monoclinic Ac2CoFeO6 (C2/m)
functional: r2SCAN+U
largest atomic moment: 3.91 μB
magnetisation: 0.48 T
lead of parallel spins over the best other order: 17 meV per magnetic atom

hexagonal Lu4AgC2I (P-6m2)
functional: r2SCAN+rVV10
largest atomic moment: 0.07 μB
magnetisation: 0.07 T
size of the spin polarisation at Fermi level: 19 %

orthorhombic perovskite HoTiO3
functional: r²SCAN
remark: 4f moments left out
largest atomic moment: 0.65 μB
magnetisation: 0.21 T
lead of parallel spins over the best other order: 10 meV per magnetic atom
observed: ordered moment = 8.1 μB (for Ho, neutron diffraction)

AgFeSe2 (Pna21)
functional: r²SCAN
largest atomic moment: 3.45 μB
magnetisation: 0.00 T
lead of parallel spins over the best other order: -454 meV per magnetic atom

rhombohedral LuUC2 (R-3m)
functional: r²SCAN
largest atomic moment: 0.89 μB
magnetisation: 0.00 T
size of the spin polarisation at Fermi level: 0.0 %
lead of parallel spins over the best other order: -7 meV per magnetic atom

monoclinic CaYN3 (Cm)
functional: r²SCAN
largest atomic moment: 0.24 μB
magnetisation: 0.00 T
lead of parallel spins over the best other order: -47 meV per magnetic atom

monoclinic SrPuCl4 (C2/c)
functional: r2SCAN+rVV10
remark: the magnetic order is undecided
largest atomic moment: 5.37 μB
magnetisation: 0.44 T
lead of parallel spins over the best other order: 0.0 meV per magnetic atom

rhombohedral InCrS3 (R3c)
functional: r²SCAN
remark: the magnetic order is undecided
largest atomic moment: 2.78 μB
magnetisation: 0.36 T
lead of parallel spins over the best other order: 1 meV per magnetic atom

cubic Li3NiH (Pm-3m)
functional: r²SCAN
largest atomic moment: 0.70 μB
magnetisation: 0.01 T
size of the spin polarisation at Fermi level: 58 %
lead of parallel spins over the best other order: 19 meV per magnetic atom

monoclinic Na2CrH2F8 (C2/m)
functional: r2SCAN+U
remark: the magnetic order is undecided
largest atomic moment: 1.63 μB
magnetisation: 0.17 T
lead of parallel spins over the best other order: 0.0 meV per magnetic atom

Pd2MnIn (Fm-3m)
functional: r²SCAN
largest atomic moment: 4.22 μB
magnetisation: 0.80 T
size of the spin polarisation at Fermi level: 18 %
observed: ordered moment = 4.3 μB (cubic, for Mn, 4.2 K)

monoclinic AgCrGeS4 (P2/m)
functional: r²SCAN
largest atomic moment: 2.73 μB
magnetisation: 0.00 T
lead of parallel spins over the best other order: -35 meV per magnetic atom

Lu2RhCl2 (P-3m1)
functional: r2SCAN+rVV10
largest atomic moment: 0.04 μB
magnetisation: 0.03 T
size of the spin polarisation at Fermi level: 19 %

orthorhombic SrLaSi3 (Cmcm)
functional: r²SCAN
largest atomic moment: 0.07 μB
size of the spin polarisation at Fermi level: 21 %

monoclinic Cu2MnHfS4 (Pm)
functional: r2SCAN+rVV10
largest atomic moment: 4.21 μB
magnetisation: 0.00 T
lead of parallel spins over the best other order: -23 meV per magnetic atom

orthorhombic Gd3NF6 (Imm2)
functional: r²SCAN
remark: the magnetic order is undecided
largest atomic moment: 6.86 μB
magnetisation: 0.62 T
lead of parallel spins over the best other order: -1 meV per magnetic atom